First-principles data

compound & symmetry & case & functional & remark & on-site force constant of Ta (in any direction) [eV/Å²] \\
\hline
zinc-blende AlP & F-43m & Ta on Al's site, charge +2 & HSE06 hybrid DFT & from a small supercell, whose images affect the defect strongly & 19.6 \\